First-principles data

Crystal; Space group; measured; Theory; Result
hexagonal MoNb₇; #187; -; DFT-r2SCAN; "crystal density 8.51 g/cc; E_hull (compound itself excluded from the hull) 373 meV atom⁻¹; E_coh 6.00 eV per atom; total DOS at the Fermi energy 1.32 per eV per atom"
GdHg; Pm-3m; -; DFT-r2SCAN; "crystal density 11.44 g/cc; E_hull (compound itself excluded from the hull) -80 meV atom⁻¹; E_coh 2.79 eV per atom; total DOS at the Fermi energy 0.70 per eV per atom"
orthorhombic In₉Nd₁₁Ni₄; #65; -; DFT-r2SCAN; "crystal density 7.68 g/cc; E_hull (compound itself excluded from the hull) -8 meV atom⁻¹; total DOS at the Fermi energy 0.57 per eV per atom"
NdZnGa3; I-4m2; -; DFT-r2SCAN; "crystal density 7.27 g/cc; E_hull (compound itself excluded from the hull) 9 meV atom⁻¹; total DOS at the Fermi energy 0.25 per eV per atom"
hexagonal Hf₂Mn₃Ta; #194; -; r2SCAN+rVV10; "crystal density 11.85 g/cc; E_hull (compound itself excluded from the hull) 12 meV atom⁻¹; E_coh 5.49 eV per atom; total DOS at the Fermi energy 0.76 per eV per atom"
tetragonal LaNiO₄Sr; #107; -; DFT-r2SCAN; "crystal density 6.42 g/cc; E_hull (compound itself excluded from the hull) 10 meV atom⁻¹; E_coh 5.76 eV per atom; total DOS at the Fermi energy 0.07 per eV per atom"
triclinic Fe₂Ru₄Y₃; #2; -; DFT-r2SCAN; "crystal density 8.30 g/cc; E_hull (compound itself excluded from the hull) 0 meV atom⁻¹; E_coh 5.46 eV per atom; total DOS at the Fermi energy 0.82 per eV per atom"
tetragonal Cu₂NdZn₉; #141; -; DFT-r2SCAN; "crystal density 7.93 g/cc; E_hull (compound itself excluded from the hull) -32 meV atom⁻¹; total DOS at the Fermi energy 0.23 per eV per atom"
CaSn; Cmcm; -; DFT-r2SCAN; "crystal density 4.35 g/cc; E_hull (compound itself excluded from the hull) -44 meV atom⁻¹; E_coh 3.42 eV per atom; total DOS at the Fermi energy 0.41 per eV per atom"
orthorhombic O₄PtZn₂; #74; -; DFT-r2SCAN; "crystal density 8.26 g/cc; E_hull (compound itself excluded from the hull) 13 meV atom⁻¹; E_coh 4.05 eV per atom"
CaRhO3; Cmcm; -; DFT-r2SCAN; "crystal density 5.73 g/cc; E_hull (compound itself excluded from the hull) -24 meV atom⁻¹; E_coh 5.12 eV per atom; total DOS at the Fermi energy 0.29 per eV per atom"
monoclinic BaO₁₀P₂V₂; #9; -; r2SCAN+U; "crystal density 4.19 g/cc; E_hull (compound itself excluded from the hull) 29 meV atom⁻¹"
MoPt2; Immm; -; DFT-r2SCAN; "crystal density 17.81 g/cc; E_hull (compound itself excluded from the hull) -70 meV atom⁻¹; E_coh 6.03 eV per atom; total DOS at the Fermi energy 0.60 per eV per atom"
rhombohedral AlGaSb₂; #160; -; r2SCAN+rVV10; "crystal density 4.89 g/cc; E_hull (compound itself excluded from the hull) 3 meV atom⁻¹; E_coh 3.30 eV per atom"
HgRe2O8; P-3m1; HgRe2O8 (phase not stated): density = 6.95 g/cm³; rev-vdW-DF2; "crystal density 6.60 g/cc; E_hull (compound itself excluded from the hull) 24 meV atom⁻¹"
orthorhombic PtSr₆; #62; -; DFT-r2SCAN; "crystal density 3.45 g/cc; E_hull (compound itself excluded from the hull) -10 meV atom⁻¹; E_coh 2.70 eV per atom; total DOS at the Fermi energy 0.65 per eV per atom"